First-principles data

Formula & Space group & Theory & Worst-axis ρ_0λ [×10⁻¹⁶ Ω m²] & Degree of spin polarization of the current [%] \\
\hline
La5Ni2Au & I4/mcm & r2SCAN & 25.6 & 3 \\